When H_i in amorphous InGaZnO<sub>4</sub> (168-atom model no. 4) is calculated with r2SCAN + transition-state theory (remark: a learned potential made the glass; the activation energy is too high, to judge by measurements), the log₁₀ D<sub>q</sub> (cm² s⁻¹), q = +1, at 100 °C is -18.7, the log₁₀ D<sub>q</sub> (cm² s⁻¹), q = +1, at 200 °C is -14.8, the log₁₀ D<sub>q</sub> (cm² s⁻¹), q = +1, at 300 °C is -12.2 and the log₁₀ D<sub>q</sub> (cm² s⁻¹), q = +1, at 400 °C is -10.4.